Calculated properties

Q: What does r²SCAN+rVV10 give for the reaction HfCl4 → HfCl3* + Cl* (dissociative adsorption) on bare a-HfO2 (computational cell spanning 1.19 nm^2) (remark: this method missed its lab check on barriers; a higher saddle may lie on the way; a lower path may exist; one patch of a glass that a learned potential made)?
A: The activation barrier (from the adsorbed state) is 1.14 eV.

Q: What does HSE06-D3(BJ)//r²SCAN+rVV10 give for the ligand transfer O* + COF2 → O-COF* + F*, which hands F to a top Sn atom (originally bonded to 5 O) on clean (110) facet of rutile-structured SnO2 (in-plane supercell area: 1.29 nm2) (remark: not checked against measurements; a barrierless path may exist; a higher saddle may lie on the way; sensitive to the slab's thickness; the saddle covers only a later part of the step)?
A: The activation barrier (from the adsorbed state) is 0.96 eV and the transition-state energy (relative to the separated reactants) is -0.67 eV.

Q: What does r²SCAN+rVV10 give for the reaction O-SiH2Me* + NH3 → O-SiHMe(NH2)* + H2 (co-reactant's ligand exchange; following O-H* + SiH3Me → O-SiH2Me* + H2; the grafted Si is bonded to one O of the surface) on α-cristobalite SiO2(101) surface with 4.9 single silanol groups/nm² (computational cell spanning 1.63 nm^2) (remark: this method missed its lab check on barriers; a higher saddle may lie on the way)?
A: The activation barrier (from the adsorbed state) is 1.30 eV, the transition-state energy (relative to the separated reactants) is 0.53 eV and the reverse barrier (from the adsorbed products) is 1.55 eV.

Task: estimate the r²SCAN+rVV10 result for the etch step (*Ge)2(*GeBr)GeBr + F(g) → (*Ge)2GeBrF + *GeBr• (F• breaking the Ge-Ge dimer bond) on Ge(100) 2×1 with both atoms of every dimer bearing one Br (in-plane supercell area: 1.28 nm2) (remark: this method missed its lab check on barriers; a barrierless path may exist; any barrier to the etchant's arrival is left out; its electronic state is in doubt; semilocal DFT tends to lower or remove radicals' barriers; the saddle covers only a later part of the step).
Answer: activation barrier (from the start of the path) 0.22 eV and transition-state energy (relative to the separated reactants) -2.67 eV

Task: estimate the RPBE//r²SCAN+rVV10 result for the reaction N-SiH(NMe2)2* + N → N-Si(NMe2)2* + NH (hydrogen abstraction by a radical; following N-H* + SiH(NMe2)3 → N-SiH(NMe2)2* + HNMe2; the grafted Si is bonded to one NH of the surface) on β-Si3N4(0001) (NH2: 6.0/nm², NH: 6.0/nm²) (computational cell spanning 1.50 nm^2) (remark: not checked against measurements).
Answer: activation barrier (from the adsorbed state) 0.27 eV, transition-state energy (relative to the separated reactants) 0.31 eV, reverse barrier (from the adsorbed products) 0.22 eV and overall barrier (largest rise from any state to a later one, desorption included) 0.31 eV

Task: estimate the HSE06-D3(BJ)//r²SCAN+rVV10 result for the reaction GaCl3(g) → GaCl2* + Cl* (dissociative adsorption; GaCl2 goes to the Sb atom and Cl to the Ga atom) at two bonded surface atoms (bare Ga and bare Sb) on bare GaSb(110) (1.58 nm² simulation cell) (remark: r2SCAN+rVV10 missed its lab check on barriers).
Answer: activation barrier (from the adsorbed state) 0.84 eV, transition-state energy (relative to the separated reactants) -1.49 eV and reverse barrier 0.51 eV

Task: estimate the r²SCAN+rVV10 result for the reaction O-H* + Cu(hfac)(vtms) → O-Cu(vtms)* + Hhfac (first ligand exchange; vtms = vinyltrimethylsilane) on hydroxylated α-Al2O3(0001), with 15.3 bridging OH per nm² (1.37 nm² cell) (remark: this method missed its lab check on barriers; a higher saddle may lie on the way; no saddle was found).
Answer: activation barrier (from the adsorbed state) 2.25 eV and overall barrier (largest rise from any state to a later one, desorption included) 2.25 eV

Q: What does RPBE//r²SCAN+rVV10 give for the etch step Cl2(g) → Cl (on 1 O and 1 Zn) + Cl (on 2 Zn), with the surface's Zn-O formed, and Zn-O parted (Cl2 breaking its Cl-Cl bond) on bare wurtzite ZnO(10-10) (1.34 nm² cell) (remark: not checked against measurements; a lower path may exist)?
A: The activation barrier (from the adsorbed state) is 0.24 eV, the transition-state energy (relative to the separated reactants) is -0.02 eV and the reverse barrier is 0.56 eV.

Q: What does PBE0-D3(BJ) on r²SCAN+rVV10 geometries give for the reaction Si-Si + HBr → Si-Br + H-Si of one molecule with one Si-Si bond in a-SiC:H (42 at.% H, Si40C44H60) (for the bond with the lowest-energy transition state found) (remark: barely checked against measurements; the glass is a bond-switching model; probably about 0.2 eV too low, to judge by coupled cluster on molecules)?
A: The activation barrier (from the molecule's lowest state beside the bond) is 1.03 eV.

Q: What does HSE06-D3(BJ)//r²SCAN+rVV10 give for the reaction F* + H* → HF(g) (recombinative desorption) at two neighbouring top atoms (Ge-F and Ge-H) on otherwise H-passivated Si(111) surface (1.15 nm² simulation cell) (remark: r2SCAN+rVV10 missed its lab check on barriers; a state with two lone dangling bonds may have a lower, spin-polarized form)?
A: The activation barrier is 1.90 eV, the reverse barrier (from the adsorbed products) is 0.25 eV and the overall barrier (largest rise from any state to a later one, desorption included) is 2.00 eV.

Task: estimate the rev-vdW-DF2//r²SCAN+rVV10 result for the reaction AlMe2(OiPr) → AlMe(OiPr)* + Me* (dissociative adsorption) on bare Cu(111) surface (0.88 nm² simulation cell) (remark: r2SCAN+rVV10 missed its lab check on barriers).
Answer: activation barrier (from the adsorbed state) 0.40 eV, transition-state energy (relative to the separated reactants) -0.74 eV, reverse barrier 0.22 eV and overall barrier (largest rise from any state to a later one) 0.40 eV

Q: What does HSE06-D3(BJ)//r²SCAN+rVV10 give for the etch step *TiF + HCl(g) → *TiF-Cl + H (on 1 O), where Cl is shared with Ti (HCl splitting its H-Cl bond) on fluorinated TiO2(101) (anatase) bearing 5.2 terminal F/nm² and 5.2 bridging F/nm² (at a site with one Ti that starts bonded to O at 1.86, O at 1.93, O at 1.93, O at 1.96, O at 2.00 and F at 1.98 Å, 1.16 nm² cell) (remark: not checked against measurements; a lower path may exist)?
A: The activation barrier (from the adsorbed state) is 2.24 eV, the transition-state energy (relative to the separated reactants) is 2.01 eV, the reverse barrier is 0.82 eV and the overall barrier (largest rise from any state to a later one) is 2.24 eV.

Task: estimate the rev-vdW-DF2//r²SCAN+rVV10 result for the reaction WF6 → WF5* + F* (dissociative adsorption) on bare Pt(111) surface (1.07 nm² simulation cell) (remark: r2SCAN+rVV10 missed its lab check on barriers; a higher saddle may lie on the way; its electronic state is in doubt).
Answer: activation barrier (from the adsorbed state) 1.22 eV, transition-state energy (relative to the separated reactants) 0.97 eV, reverse barrier 0.13 eV and overall barrier (largest rise from any state to a later one) 1.22 eV

Q: What does rev-vdW-DF2//r²SCAN+rVV10 give for the reaction WCl4* → WCl3* + Cl* (further dissociation; following WCl5 → WCl4* + Cl*; the grafted W is bonded to four Rh of the surface) on bare Rh(111) surface (0.99 nm² simulation cell) (remark: not checked against measurements; its electronic state is in doubt; r2SCAN+rVV10's magnetism here may be an artefact)?
A: The activation barrier is 0.21 eV.

Q: What does rev-vdW-DF2//r²SCAN+rVV10 give for the reaction O-H* + O-SiH(NMe2)2* → (O)2SiH(NMe2)* + HNMe2 (later ligand exchange; following O-H* + SiH(NMe2)3 → O-SiH(NMe2)2* + HNMe2; the grafted Si is bonded to one O of the surface) on Si(100)-(2×1):OH,H (1 OH + 1 H per dimer, all OH on one side of the row) (computational cell spanning 1.18 nm^2) (remark: r2SCAN+rVV10 missed its lab check on barriers; may be largely strain)?
A: The activation barrier is 0.84 eV and the reverse barrier (from the adsorbed products) is 0.80 eV.

Q: What does rev-vdW-DF2//r²SCAN+rVV10 give for the reaction O-H* + SiHCl3 → O-SiHCl2* + HCl (first ligand exchange) on amorphous InGaZnO4 with a surface OH density of 6.9 nm⁻² (computational cell spanning 1.16 nm^2) (remark: r2SCAN+rVV10 missed its lab check on barriers; a higher saddle may lie on the way; one patch of a glass that a learned potential made; other bonds change too)?
A: The activation barrier (from the adsorbed state) is 0.74 eV and the overall barrier (largest rise from any state to a later one, desorption included) is 0.74 eV.

Q: What does r²SCAN+rVV10 give for the ligand transfer F* + Zn(C2H5)2 → C2H5* + ZnF(C2H5), which hands C2H5 to a top Al atom (originally bonded to 5 F) on amorphous AlF3 (1.39 nm² cell) (remark: this method missed its lab check on barriers; a lower path may exist; one site of one small amorphous model; the barrier may be largely the molecule's release from another site; the saddle may be that of another motion)?
A: The activation barrier (from the adsorbed state) is 1.07 eV, the transition-state energy (relative to the separated reactants) is 0.03 eV and the reverse barrier (from the adsorbed products) is 0.05 eV.

Task: estimate the rev-vdW-DF2 on r²SCAN+rVV10 geometries result for the reaction Si-O + CH3OH → Si-OCH3 + H-O of one molecule with one Si-O bond in amorphous Si2N2O network (for the bond with the lowest-energy transition state found) (remark: barely checked against measurements; a learned potential made the glass; probably about 0.2 eV too low, to judge by coupled cluster on molecules; the attacked bond doesn't fully break).
Answer: activation barrier (from the molecule's lowest state beside the bond) 0.56 eV

Task: estimate the rev-vdW-DF2//r²SCAN+rVV10 result for the reaction O-H* + Ti(NMe2)4 → O-Ti(NMe2)3* + HNMe2 (first ligand exchange) on hydroxylated m-ZrO2(-111) surface bearing 2.3 terminal and 2.3 bridging OH plus 2.3 H2O per nm² (1.33 nm² simulation cell) (remark: r2SCAN+rVV10 missed its lab check on barriers; a barrierless path may exist; a lower path may exist).
Answer: activation barrier (from the adsorbed state) 0.15 eV, transition-state energy (relative to the separated reactants) -0.67 eV, reverse barrier (from the adsorbed products) 0.40 eV and overall barrier (largest rise from any state to a later one, desorption included) 0.15 eV

Task: estimate the RPBE//r²SCAN+rVV10 result for the etch step *GaCl + Cl2(g) → *GaCl-Cl + Cl (on 1 As), where Cl is shared with Ga (Cl2 splitting its Cl-Cl bond; once the site has reacted with 1 Cl2) on bare GaAs(110) (1.35 nm² cell) (remark: not checked against measurements; a barrierless path may exist; a higher saddle may lie on the way; a lower path may exist; the molecule first splits at other atoms; the saddle covers only a later part of the step).
Answer: activation barrier (from the start of the path) 0.71 eV and transition-state energy (relative to the separated reactants) -1.17 eV

Q: What does rev-vdW-DF2//r²SCAN+rVV10 give for the etch step CH3F(g) → CH3 (on 1 Ni) + F (on 1 Ni) (CH3F breaking its C-F bond) on NiO (100) surface, no adsorbates (in-plane supercell area: 1.38 nm2) (remark: not checked against measurements; no Hubbard U)?
A: The activation barrier (from the adsorbed state) is 1.61 eV, the transition-state energy (relative to the separated reactants) is 1.27 eV, the reverse barrier is 1.52 eV and the overall barrier (largest rise from any state to a later one) is 1.61 eV.

Q: What does r²SCAN+rVV10 give for the reaction SiH2Cl2(g) → SiHCl2* + H* (dissociative adsorption) at the two atoms of one dimer (bare Si and bare Si) on otherwise H-covered 3C-SiC(001)-2×1 (1.52 nm² cell) (remark: this method missed its lab check on barriers; a barrierless path may exist)?
A: The activation barrier (from the adsorbed state) is 0.13 eV, the transition-state energy (relative to the separated reactants) is -0.40 eV, the reverse barrier is 2.74 eV and the overall barrier (largest rise from any state to a later one) is 0.13 eV.

Q: What does r²SCAN+rVV10 give for the etch step *TaF2 + *F → TaF3(g) (the Ta is an adatom, and takes F from the terrace) on Ta(110) with 3.3 F per nm² on its terrace (1.23 nm² cell) (remark: not checked against measurements)?
A: The activation barrier is 1.06 eV and the reverse barrier (from an intermediate) is 0.22 eV.

Q: What does RPBE//r²SCAN+rVV10 give for the reaction SiH3(NiPr2) → SiH3* + NiPr2* (dissociative adsorption) on bare InAs(110) (1.57 nm² cell) (remark: r2SCAN+rVV10 missed its lab check on barriers; a lower path may exist)?
A: The activation barrier (from the adsorbed state) is 1.30 eV, the transition-state energy (relative to the separated reactants) is 2.06 eV, the reverse barrier is 0.86 eV and the overall barrier (largest rise from any state to a later one) is 2.06 eV.